compound & case & method & remark & result \\
\hline
amorphous InGaZnO4 & Zn atom (bonded to 5 O; 2.76 Å from the defect) at interstitial H (charge -1; as a hydroxyl; nearest metals Ga at 2.4 Å, Ga at 2.5 Å, Zn at 2.8 Å, Ga at 2.9 Å and Ga at 3.1 Å) & r2SCAN & not checked against measurements; a learned potential made the glass; metals trap two of the electrons, and in HSE06 such forms are almost never as stable as charge +1; without the cell's charged background, about 0.2 eV higher per unit of positive charge; with the core hole its sign may differ & initial-state Zn 1s binding-energy shift (relative to its element's mean in the defect-free film) 0.01 eV; initial-state Zn 1s binding-energy shift (relative to the same atom without the defect) -0.01 eV \\
Si(100)-(2×1), with one H on each dimer atom & reaction Mo(cht)(CO)3 → Mo(cht)(CO)2* + CO (Mo(cht)(CO)3 = tricarbonyl(cycloheptatriene)molybdenum), 1.18 nm² cell & HSE06-D3(BJ)//r²SCAN+rVV10 & not checked against measurements & reaction energy (from the separated reactants to the adsorbed products) 0.22 eV; reaction energy (from the separated reactants to the separated products) 0.36 eV; desorption energy of the gaseous product 0.14 eV \\
zinc blende AlN with Zn on 12.5% of the cation sites and Si on 12.5% of the cation sites & stress-free, one quasi-random Al36Zn6Si6N48 cell & HSE06 on r²SCAN+rVV10 geometries & this method missed its lab check & computed band gap (counting any defect levels) 3.5 eV \\
F-covered InP(110) at a coverage of 8.2 F atoms/nm², starting from the clean surface & removal of one surface atom as InF(g), 1.47 nm² cell & RPBE//r²SCAN+rVV10 & not checked against measurements; a rebuilt layer, which a real surface needn't reach; an upper bound & removal energy (at the easiest site found, with any ligands taken from the surface) 2.59 eV \\
two-atom system of uncharged Br and Ru in free space & lowest electronic state found, relative to the separate atoms & scalar-relativistic r²SCAN & not checked against measurements & interaction energy (0.7 Å apart) 731.5 eV; interaction energy (0.8 Å apart) 453.9 eV; interaction energy (0.9 Å apart) 286.1 eV; interaction energy (1 Å apart) 179.5 eV; interaction energy (1.1 Å apart) 111.8 eV; interaction energy (1.2 Å apart) 70.01 eV \\
the reaction CH2OH* → HCHO* + H* on Si-terminated Mo5Si3(110) & - & harmonic transition-state theory on r²SCAN+rVV10//rev-vdW-DF2 & the same calculation in rev-vdW-DF2 missed its lab check on barriers & log10 of the forward rate constant in s⁻¹ (200 °C) 5.9; log10 of the forward rate constant in s⁻¹ (300 °C) 7.1; log10 of the forward rate constant in s⁻¹ (400 °C) 8.0; log10 of the backward rate constant in s⁻¹ (300 °C, per site at unit coverages) -2.4 \\
atomic O adsorbed on bare NiO(100) & coverage 0.73 per nm² & r²SCAN+rVV10 & not checked against measurements; no Hubbard U & adsorption energy (negative if bound) -2.30 eV; adsorption energy (against half a free O2 molecule) 0.53 eV \\
reaction NH2* + NH* → NH3* + N* on Mo/N-terminated β-Mo2N(001) & - & r²SCAN+rVV10//rev-vdW-DF2 & the same calculation in rev-vdW-DF2 missed its lab check & activation barrier from the separately adsorbed reactants 1.01 eV \\